When a neutral As vacancy in ordered Ga0.25Al0.75P0.5As0.5 (Amm2) (32-atom supercell) is calculated with LDA (remark: doubtful), the net spin moment of the cell is 0.444 μB and the largest spin moment on one atom is 0.101 μB. We ran r²SCAN on a neutral P antisite on the Ru site in CeRu4P12 (Im-3) (34-atom supercell) (remark: doubtful: the moment doesn't fit the electron count, so bands are partly filled on this k-mesh) and found that its net spin moment of the cell is 2.129 μB and its largest spin moment on one atom is 0.977 μB.